Computed values

formula, symmetry, case, functional, remark, result
(101̄1)-oriented AlPb₃Zr₅ surface, P6₃/mcm, "outermost layer a half layer of Pb, subsurface Zr₂Al", r2SCAN, -, work function 3.80 eV
baddeleyite-type tantalum oxide nitride, -, Ta self-interstitial, r²SCAN with HSE06 band edges, further charges may be stable, zero phonon line (hole capture at charge +3) 1.56 eV; relaxation energy (hole capture at charge +3) 0.44 eV; mean phonon energy (hole capture at charge +3) 67 meV; lower bound on the Huang Rhys factor (hole capture at charge +3) 6.5; classical barrier to nonradiative capture (hole capture at charge +3) 0.72 eV; emission peak if radiative (hole capture at charge +3) 1.12 eV
(101̄0)-oriented CuHoPb surface, P6₃mc, "outermost layer CuPb, subsurface 2 Ho", r2SCAN, -, outer atoms move out from slab middle (Cu) -0.16 Å; outer atoms move out from slab middle (Pb) 0.19 Å
(100)-oriented Br₃CuRb₂ surface, Pnma, "outermost layer Rb, subsurface Br and Br, from the bulk band edges", r²SCAN+rVV10, -, electron affinity 1.32 eV